Relaxed structures from a DFT study of Ti on Mg's site next to a vacancy of Mg in MgO (Fm-3m)

They can include metastable forms and reference structures, such as a clean host or a free molecule. Learned potentials proposed many of the starting structures, and made any amorphous part.

A periodic cell (Mg78O80Ti, charge -2, net moment 2 μB), relaxed in DD-r2SCAN (33.3% exact exchange):
159
Lattice="4.1658 8.3316 -8.3316 8.3316 8.3316 4.1658 8.3316 -8.3316 4.1658" pbc="T T T"
Mg 4.163 8.265 -8.264
O 6.388 6.247 -6.246
Mg 6.182 8.265 -6.247
Mg 8.326 10.407 -6.248
O 10.415 12.498 -4.261
O 8.332 2.084 -4.165
Mg 10.423 2.075 -4.158
Mg 4.166 4.227 -4.215
O 6.253 4.164 -4.159
Mg 8.323 4.174 -4.172
O 10.415 4.169 -4.163
Mg 6.18 6.247 -4.231
O 8.35 6.249 -4.151
Mg 10.413 6.25 -4.165
O 12.493 6.251 -4.161
O 6.248 8.333 -4.165
Mg 8.322 8.324 -4.177
O 10.417 8.329 -4.168
O 8.333 10.416 -4.166
Mg 10.423 10.427 -4.171
Mg 12.498 12.558 -4.115
O 4.162 6.246 -4.027
Mg 6.242 0.009 -2.082
O 8.306 0.019 -2.084
Mg 10.477 -0.044 -2.082
O 12.496 0.14 -2.081
O 2.082 2.075 -2.07
Mg 4.16 2.091 -2.084
O 6.246 2.086 -2.082
Mg 8.335 2.078 -2.086
O 10.4 2.102 -2.083
Mg 12.498 2.1 -2.082
O 14.593 2.101 -2.082
O 4.171 4.153 -2.052
Mg 6.239 4.175 -2.09
O 8.329 4.167 -2.082
Mg 10.408 4.166 -2.084
O 12.497 4.177 -2.083
Mg 14.586 4.165 -2.082
Mg 8.318 6.249 -2.093
O 10.416 6.249 -2.08
Mg 12.497 6.249 -2.082
O 6.259 6.25 -2.065
O 14.578 6.25 -2.085
O 8.326 8.331 -2.084
Mg 10.408 8.327 -2.085
O 12.499 8.32 -2.082
Mg 14.59 8.331 -2.08
Mg 8.324 10.409 -2.087
O 10.401 10.369 -2.083
Mg 12.515 10.383 -2.082
O 14.6 10.391 -2.081
Mg 16.66 10.42 -2.079
O 12.546 12.347 -2.082
Ti 10.474 12.558 -2.082
Mg 14.535 12.559 -2.081
Mg 10.475 -2.082 -0.05
Mg 12.495 -0.066 -0.065
Mg 6.247 -2.084 0.002
O 8.314 -2.083 0.011
O 2.082 -0.003 0.003
Mg 4.154 -0.01 0.012
O 6.248 0 -0.001
Mg 8.342 -0.006 -0.009
O 10.412 0.006 0.006
Mg 2.072 2.07 0.013
O 4.165 2.078 0.002
Mg 6.249 2.08 -0.002
O 8.333 2.08 -0.003
Mg 10.424 2.075 -0.006
O 12.497 2.103 0.013
Mg 14.57 2.074 -0.011
Mg 4.166 4.161 0.004
O 6.251 4.163 -0.003
Mg 8.335 4.161 -0.005
O 10.417 4.169 -0.005
Mg 12.495 4.166 0.005
O 14.576 4.169 -0.003
Mg 16.676 4.174 -0.004
Mg 10.415 6.249 0.002
O 12.5 6.249 -0.002
Mg 14.579 6.249 -0.002
O 16.645 6.249 -0.014
Mg 6.249 6.253 -0.003
O 8.336 6.25 -0.01
Mg 8.332 8.337 -0.001
O 10.415 8.329 0
Mg 12.494 8.332 0.009
O 14.577 8.33 0.001
Mg 16.673 8.327 0.009
O 18.744 8.337 -0.005
Mg 10.423 10.427 0.006
O 12.496 10.396 0.014
Mg 14.574 10.425 -0.006
O 10.415 -4.165 0.097
Mg 18.808 6.25 0.051
Mg 6.25 -4.171 2.085
O 8.323 -4.165 2.092
Mg 10.424 -4.158 2.099
Mg 4.182 -2.081 2.085
O 6.255 -2.082 2.087
Mg 8.341 -2.082 2.075
O 10.399 -2.074 2.113
Mg 12.494 -2.083 2.102
O 4.184 0.012 2.085
Mg 6.251 0.005 2.08
O 8.332 0.001 2.08
Mg 10.424 -0.005 2.077
O 12.496 0.014 2.102
Mg 14.566 -0.01 2.071
O 6.25 2.078 2.071
Mg 8.335 2.091 2.085
O 10.415 2.084 2.084
Mg 12.494 2.075 2.076
O 14.577 2.079 2.082
O 4.162 4.166 2.073
Mg 6.262 4.175 2.069
O 8.342 4.153 2.053
Mg 10.407 4.174 2.09
O 12.497 4.166 2.085
Mg 14.571 4.161 2.083
O 16.616 4.153 2.081
Mg 8.332 6.248 2.065
O 10.429 6.249 2.066
Mg 12.486 6.25 2.097
O 6.238 6.258 2.053
O 14.57 6.251 2.08
Mg 16.631 6.267 2.082
O 18.596 6.298 2.083
O 8.332 8.345 2.065
Mg 10.403 8.323 2.097
O 12.496 8.332 2.088
O 8.329 6.246 4.028
O 8.33 -6.23 4.156
Mg 8.33 -4.166 4.163
O 10.412 -4.163 4.173
Mg 10.413 -2.079 4.169
O 12.494 -2.08 4.173
Mg 8.333 0.001 4.159
O 10.414 0.001 4.172
Mg 12.499 0.007 4.168
O 14.581 0.007 4.163
O 8.332 2.065 4.153
Mg 10.408 2.093 4.174
O 12.498 2.087 4.167
Mg 14.58 2.085 4.167
O 16.665 2.088 4.164
O 10.42 4.164 4.161
Mg 12.488 4.174 4.176
O 14.579 4.163 4.168
Mg 16.677 4.175 4.169
Mg 10.347 6.246 4.235
O 12.515 6.248 4.156
O 12.502 0 6.249
O 14.581 2.081 6.249
Mg 12.512 -2.082 6.255
Mg 14.592 -0.006 6.257
Mg 16.667 2.076 6.26
O 12.516 4.152 6.251

A periodic cell (Mg78O80Ti), relaxed in r2SCAN:
159
Lattice="4.2038 8.4076 -8.4076 8.4076 8.4076 4.2038 8.4076 -8.4076 4.2038" pbc="T T T"
Mg 4.201 6.326 -6.259
O 6.299 6.297 -6.315
Mg 6.298 8.407 -6.314
O 8.406 2.101 -4.209
Mg 10.514 2.102 -4.215
O 12.609 2.12 -4.19
O 2.115 4.208 -4.211
Mg 4.203 4.198 -4.171
O 6.293 4.203 -4.215
Mg 8.411 4.2 -4.205
O 10.505 4.207 -4.211
Mg 12.608 4.204 -4.2
O 4.2 6.296 -4.208
Mg 6.308 6.31 -4.199
O 8.406 6.306 -4.218
Mg 10.509 6.302 -4.204
O 6.301 8.409 -4.211
Mg 8.401 8.408 -4.206
O 10.519 8.415 -4.21
Mg 12.608 8.379 -4.196
O 8.417 10.526 -4.206
Mg 10.491 10.481 -4.206
O 12.61 10.587 -4.19
O 10.614 12.616 -4.208
O 12.609 14.572 -4.101
O 12.609 12.598 -2.18
Mg 6.308 0.009 -2.103
O 8.411 0.004 -2.104
Mg 10.513 0.002 -2.109
O 12.608 -0.012 -2.116
O 2.116 2.119 -2.1
Mg 4.196 2.094 -2.096
O 6.308 2.109 -2.099
Mg 8.41 2.112 -2.101
O 10.507 2.102 -2.102
Mg 12.605 2.1 -2.11
O 14.709 2.097 -2.102
O 4.209 4.205 -2.096
Mg 6.312 4.215 -2.094
O 8.405 4.192 -2.123
Mg 10.502 4.214 -2.102
O 12.604 4.203 -2.096
Mg 14.701 4.199 -2.105
O 16.803 4.189 -2.088
O 6.293 6.305 -2.12
Mg 8.408 6.312 -2.119
O 10.521 6.306 -2.12
Mg 12.598 6.303 -2.089
O 14.704 6.307 -2.103
Mg 16.787 6.315 -2.111
Mg 6.317 8.398 -2.09
O 8.409 8.42 -2.123
Mg 10.495 8.394 -2.088
O 12.608 8.418 -2.11
Mg 14.71 8.409 -2.097
O 16.795 8.421 -2.102
Mg 8.406 10.495 -2.09
O 10.516 10.52 -2.113
Mg 12.606 10.494 -2.084
O 14.704 10.523 -2.113
Mg 10.492 12.613 -2.074
Mg 14.728 12.615 -2.077
O 8.407 6.295 -0.129
Mg 18.897 6.345 -0.061
Mg 6.313 -2.099 0.001
O 8.411 -2.1 -0.002
Mg 10.506 -2.098 0.005
O 2.087 -0.012 0.002
Mg 4.204 0.004 -0.011
O 6.312 0.004 0.004
Mg 8.41 0.001 -0.008
O 10.509 0.001 0
Mg 12.611 0.008 0.005
Mg 2.094 2.101 -0.01
O 4.205 2.104 0.006
Mg 6.309 2.11 0.002
O 8.408 2.116 0.012
Mg 10.505 2.109 0.001
O 12.605 2.102 -0.001
Mg 14.706 2.098 0
Mg 4.201 4.213 0.001
O 6.32 4.204 0.015
O 10.492 4.203 0.014
Mg 12.607 4.213 -0.001
O 14.704 4.2 0.002
Mg 16.773 4.207 -0.005
Mg 8.407 4.273 0
O 12.623 6.305 -0.009
Mg 14.705 6.31 -0.001
O 16.803 6.295 0.014
O 10.51 8.408 0.001
Mg 12.599 8.398 0.013
O 14.711 8.413 -0.001
Mg 16.814 8.412 -0.011
O 18.929 8.396 0
Mg 10.497 10.495 0.015
O 12.611 10.519 -0.008
Mg 14.714 10.507 0.005
Mg 6.37 6.313 0.064
Mg 10.444 6.312 0.064
Mg 8.407 8.339 0.07
Mg 6.308 -4.205 2.102
O 8.411 -4.194 2.099
Mg 10.512 -4.204 2.108
Mg 4.201 -2.099 2.098
O 6.308 -2.1 2.101
Mg 8.409 -2.106 2.102
O 10.508 -2.1 2.098
Mg 12.623 -2.1 2.117
O 4.201 0.002 2.099
Mg 6.298 -0.003 2.097
O 8.408 0.002 2.112
Mg 10.518 -0.004 2.102
O 12.61 0.003 2.103
Mg 4.199 2.104 2.096
O 6.308 2.109 2.112
Mg 8.407 2.055 2.083
O 10.505 2.109 2.112
Mg 12.613 2.102 2.102
O 14.714 2.1 2.101
O 12.62 4.188 2.116
Mg 14.716 4.197 2.102
O 16.828 4.205 2.084
Mg 6.285 4.265 2.065
Mg 10.527 4.265 2.065
O 6.165 6.293 2.116
O 10.647 6.292 2.117
Mg 12.636 6.316 2.095
O 14.72 6.305 2.106
Mg 16.816 6.311 2.097
O 18.918 6.297 2.094
Mg 10.444 8.346 2.097
O 12.628 8.421 2.107
O 8.407 8.537 2.113
O 8.406 4.1 2.244
Ti 8.406 4.295 4.112
Mg 10.527 6.344 4.143
Mg 8.406 8.411 4.135
O 10.507 -4.201 4.208
O 8.409 -2.103 4.201
Mg 10.507 -2.105 4.203
O 12.594 -2.102 4.194
O 10.494 0.008 4.203
Mg 12.625 -0.012 4.214
O 14.712 0 4.206
Mg 10.527 2.074 4.2
O 12.599 2.116 4.202
Mg 14.73 2.088 4.213
O 16.82 2.12 4.19
O 10.401 4.208 4.199
Mg 12.654 4.206 4.199
O 14.724 4.207 4.201
Mg 16.816 4.202 4.204
O 12.622 6.295 4.219
Mg 14.778 -0.062 6.3
Mg 12.623 2.091 6.304
O 14.699 2.12 6.304
Mg 16.816 2.119 6.301
O 12.596 4.205 6.288

A periodic cell (Mg78O80Ti, charge -1, net moment 1 μB), relaxed in r2SCAN:
159
Lattice="4.2038 8.4076 -8.4076 8.4076 8.4076 4.2038 8.4076 -8.4076 4.2038" pbc="T T T"
Mg 4.201 6.304 -6.291
O 6.315 6.307 -6.288
Mg 6.295 8.398 -6.315
O 8.409 2.102 -4.201
Mg 10.513 2.094 -4.206
O 12.61 2.109 -4.198
Mg 4.207 4.201 -4.201
O 6.307 4.203 -4.2
Mg 8.406 4.196 -4.209
O 10.509 4.205 -4.204
Mg 12.609 4.205 -4.193
O 4.2 6.305 -4.194
Mg 6.301 6.304 -4.207
O 8.41 6.309 -4.208
Mg 10.513 6.305 -4.207
O 6.309 8.409 -4.198
Mg 8.407 8.413 -4.22
O 10.505 8.404 -4.202
Mg 12.611 8.409 -4.201
O 8.408 10.505 -4.199
Mg 10.521 10.52 -4.215
O 12.608 10.492 -4.19
O 10.508 12.61 -4.202
O 12.61 14.72 -4.07
Mg 6.312 0.005 -2.098
O 8.41 0 -2.104
Mg 10.517 -0.009 -2.107
O 12.61 0.013 -2.083
O 2.11 2.112 -2.104
Mg 4.204 2.097 -2.094
O 6.309 2.108 -2.099
Mg 8.411 2.108 -2.093
O 10.509 2.104 -2.1
Mg 12.607 2.093 -2.105
O 14.711 2.096 -2.102
O 4.206 4.203 -2.099
Mg 6.312 4.209 -2.093
O 8.409 4.206 -2.104
Mg 10.504 4.207 -2.093
O 12.609 4.202 -2.097
Mg 14.711 4.196 -2.099
O 16.797 4.19 -2.103
O 6.3 6.31 -2.108
Mg 8.409 6.288 -2.15
O 10.518 6.309 -2.108
Mg 12.608 6.303 -2.092
O 14.706 6.305 -2.103
Mg 16.792 6.3 -2.095
O 8.409 8.413 -2.092
Mg 10.519 8.403 -2.109
O 12.608 8.407 -2.093
Mg 14.709 8.414 -2.099
O 16.796 8.422 -2.102
Mg 8.411 10.512 -2.112
O 10.505 10.503 -2.094
Mg 12.612 10.521 -2.11
O 14.711 10.513 -2.1
Mg 16.814 10.506 -2.101
Mg 10.521 12.621 -2.113
O 12.608 12.599 -2.081
Mg 14.7 12.621 -2.112
O 16.812 12.61 -2.102
Mg 18.981 6.303 -0.064
O 8.408 6.378 -0.14
Mg 6.307 -2.101 0.002
O 8.405 -2.104 0.003
Mg 10.507 -2.101 0
O 2.096 0.001 -0.005
Mg 4.201 -0.008 -0.004
O 6.309 -0.002 0.001
Mg 8.41 0.001 -0.004
O 10.509 -0.002 0.005
Mg 12.607 0.005 0.001
Mg 2.097 2.093 -0.003
O 4.204 2.102 0
Mg 6.314 2.108 0.011
O 8.408 2.087 -0.013
Mg 10.501 2.108 0.01
O 12.61 2.105 0.004
Mg 14.712 2.101 -0.002
Mg 4.206 4.204 0.012
O 6.313 4.213 0
O 10.502 4.213 0
Mg 12.608 4.204 0.013
O 14.715 4.197 0.003
Mg 16.826 4.211 -0.011
O 12.63 6.306 -0.01
Mg 14.717 6.303 0.003
O 16.799 6.304 0.013
O 10.509 8.401 0.011
Mg 12.626 8.401 0.012
O 14.715 8.411 0.002
Mg 16.82 8.399 -0.002
O 18.921 8.409 -0.004
Mg 10.525 10.517 0.007
O 12.611 10.503 0.004
Mg 14.715 10.512 0.002
Mg 8.407 4.241 0.066
Mg 6.309 6.286 0.065
Mg 10.506 6.286 0.065
Ti 8.407 8.319 0.079
Mg 6.295 -4.202 2.102
O 8.406 -4.2 2.098
Mg 10.517 -4.203 2.107
Mg 4.19 -2.103 2.089
O 6.307 -2.104 2.106
Mg 8.407 -2.1 2.102
O 10.506 -2.104 2.101
Mg 12.616 -2.104 2.108
O 4.199 0 2.1
Mg 6.301 0.001 2.099
O 8.406 -0.01 2.104
Mg 10.51 0.001 2.103
O 12.615 -0.001 2.108
Mg 14.703 -0.006 2.097
Mg 4.21 2.109 2.099
O 6.292 2.085 2.102
Mg 8.407 2.087 2.104
O 10.521 2.085 2.103
Mg 12.599 2.111 2.105
O 14.718 2.091 2.11
O 8.406 4.073 2.094
O 12.63 4.19 2.104
Mg 14.715 4.198 2.101
O 16.817 4.194 2.108
Mg 6.37 4.268 2.106
Mg 10.443 4.268 2.107
O 6.165 6.311 2.096
O 10.649 6.311 2.097
Mg 12.634 6.301 2.111
O 14.722 6.303 2.107
Mg 16.826 6.306 2.091
O 18.902 6.304 2.121
Mg 10.491 8.344 2.123
O 12.631 8.421 2.103
O 8.407 8.551 2.061
Mg 8.406 4.273 4.136
Mg 10.442 6.303 4.14
O 10.503 -4.205 4.204
O 8.407 -2.104 4.204
Mg 10.506 -2.104 4.204
O 12.592 -2.101 4.19
O 10.503 -0.003 4.206
Mg 12.595 -0.005 4.214
O 14.713 -0.007 4.214
Mg 10.496 2.114 4.195
O 12.611 2.098 4.206
Mg 14.696 2.109 4.212
O 16.815 2.063 4.198
O 10.508 4.204 4.204
Mg 12.597 4.213 4.195
O 14.723 4.197 4.206
Mg 16.817 4.214 4.199
O 18.91 4.198 4.209
O 12.63 6.305 4.218
Mg 8.406 8.342 4.163
Mg 14.731 -0.063 6.326
O 14.704 2.112 6.303
Mg 16.814 2.142 6.331

A periodic cell (Mg78O80Ti, charge -2, net moment 2 μB), relaxed in r2SCAN:
159
Lattice="4.2038 8.4076 -8.4076 8.4076 8.4076 4.2038 8.4076 -8.4076 4.2038" pbc="T T T"
Mg 4.202 8.339 -8.339
O 6.446 6.304 -6.303
Mg 6.238 8.34 -6.304
Mg 8.402 10.502 -6.305
Mg 4.2 4.267 -4.254
Mg 6.236 6.304 -4.27
O 10.511 12.613 -4.301
O 8.408 2.103 -4.203
Mg 10.518 2.094 -4.196
O 6.309 4.202 -4.198
Mg 8.399 4.212 -4.211
O 10.51 4.207 -4.201
O 8.426 6.306 -4.189
Mg 10.508 6.307 -4.203
O 12.607 6.308 -4.198
O 6.305 8.408 -4.203
Mg 8.398 8.4 -4.216
O 10.512 8.405 -4.206
O 8.409 10.511 -4.204
Mg 10.518 10.525 -4.207
Mg 12.609 12.674 -4.152
O 4.201 6.304 -4.063
Mg 6.299 0.008 -2.101
O 8.384 0.017 -2.103
Mg 10.573 -0.047 -2.102
O 12.609 0.14 -2.1
O 2.101 2.094 -2.089
Mg 4.198 2.11 -2.103
O 6.303 2.105 -2.102
Mg 8.412 2.096 -2.105
O 10.495 2.121 -2.102
Mg 12.612 2.118 -2.101
O 14.726 2.12 -2.1
O 4.209 4.191 -2.07
Mg 6.295 4.213 -2.109
O 8.405 4.204 -2.102
Mg 10.503 4.204 -2.103
O 12.611 4.215 -2.102
Mg 14.719 4.203 -2.101
O 6.316 6.307 -2.084
Mg 8.393 6.306 -2.113
O 10.511 6.307 -2.099
Mg 12.611 6.306 -2.101
O 14.711 6.308 -2.104
O 8.402 8.408 -2.104
Mg 10.503 8.403 -2.104
O 12.613 8.397 -2.101
Mg 14.723 8.407 -2.098
Mg 8.402 10.506 -2.106
O 10.495 10.466 -2.102
Mg 12.626 10.48 -2.101
O 14.731 10.488 -2.1
Mg 16.811 10.516 -2.098
O 12.652 12.464 -2.101
Ti 10.571 12.674 -2.102
Mg 14.666 12.675 -2.1
Mg 10.572 -2.105 -0.052
Mg 12.609 -0.067 -0.066
Mg 6.305 -2.103 0.002
O 8.39 -2.102 0.011
O 2.101 -0.003 0.004
Mg 4.192 -0.01 0.013
O 6.306 0 -0.002
Mg 8.419 -0.007 -0.009
O 10.508 0.004 0.004
Mg 2.091 2.088 0.013
O 4.203 2.096 0.002
Mg 6.306 2.099 -0.002
O 8.409 2.098 -0.004
Mg 10.519 2.094 -0.007
O 12.611 2.122 0.013
Mg 14.704 2.094 -0.011
Mg 4.205 4.199 0.004
O 6.308 4.201 -0.003
Mg 8.411 4.199 -0.006
O 10.512 4.207 -0.005
Mg 12.609 4.204 0.005
O 14.709 4.207 -0.003
Mg 16.831 4.212 -0.002
Mg 6.306 6.31 -0.003
O 8.412 6.308 -0.01
Mg 10.51 6.307 0.001
O 12.614 6.306 -0.002
Mg 14.713 6.305 -0.002
O 16.798 6.306 -0.014
Mg 8.408 8.414 -0.001
O 10.51 8.405 0
Mg 12.607 8.408 0.009
O 14.71 8.406 0.001
Mg 16.826 8.402 0.009
O 18.916 8.412 -0.004
Mg 10.518 10.525 0.004
O 12.61 10.492 0.014
Mg 14.706 10.52 -0.006
O 10.511 -4.203 0.098
Mg 18.981 6.303 0.052
Mg 6.308 -4.209 2.104
O 8.4 -4.203 2.111
Mg 10.519 -4.195 2.119
Mg 4.22 -2.1 2.104
O 6.312 -2.101 2.106
Mg 8.418 -2.102 2.093
O 10.494 -2.093 2.133
Mg 12.608 -2.102 2.121
O 4.222 0.012 2.104
Mg 6.308 0.005 2.099
O 8.408 0.001 2.099
Mg 10.519 -0.005 2.095
O 12.61 0.014 2.121
Mg 14.699 -0.009 2.09
O 6.308 2.097 2.091
Mg 8.411 2.111 2.104
O 10.51 2.103 2.103
Mg 12.607 2.094 2.095
O 14.71 2.099 2.101
O 4.2 4.204 2.092
Mg 6.319 4.213 2.087
O 8.418 4.191 2.071
Mg 10.501 4.212 2.109
O 12.611 4.204 2.105
Mg 14.704 4.199 2.102
O 16.771 4.19 2.1
O 6.295 6.315 2.071
Mg 8.408 6.306 2.084
O 10.524 6.306 2.084
Mg 12.599 6.307 2.116
O 14.704 6.307 2.098
Mg 16.785 6.321 2.101
O 18.769 6.347 2.102
O 8.409 8.421 2.083
Mg 10.498 8.399 2.115
O 12.61 8.407 2.107
O 8.406 6.303 4.064
O 8.406 -6.287 4.194
Mg 8.406 -4.204 4.201
O 10.507 -4.201 4.211
Mg 10.508 -2.097 4.207
O 12.608 -2.099 4.211
Mg 8.408 0.002 4.197
O 10.509 0.002 4.21
Mg 12.613 0.008 4.207
O 14.714 0.008 4.201
O 8.408 2.085 4.191
Mg 10.502 2.113 4.212
O 12.612 2.106 4.205
Mg 14.713 2.104 4.205
O 16.817 2.107 4.202
O 10.513 4.202 4.201
Mg 12.602 4.213 4.214
O 14.712 4.201 4.206
Mg 16.831 4.213 4.205
O 12.63 6.305 4.194
Mg 10.441 6.303 4.273
Mg 12.626 -2.101 6.313
O 12.616 0.001 6.307
Mg 14.725 -0.006 6.314
O 14.714 2.1 6.306
Mg 16.819 2.095 6.317
O 12.63 4.19 6.309
